Simulation summary

Q: What does DFT-PBEsol give for O3-lithium cobalt oxide (biaxial ε∥ = -3%, (101̄0) plane) (remark: doubtful)?
A: The out-of-plane strain normal to (101̄0) is 1.632 %.

Task: estimate the DFT-PBEsol result for ordered Sc₀.₅In₀.₅N [R3̄m, #166] (biaxial ε∥ = -1.2%, (101̄0) plane).
Answer: out-of-plane strain normal to (101̄0) 0.719 %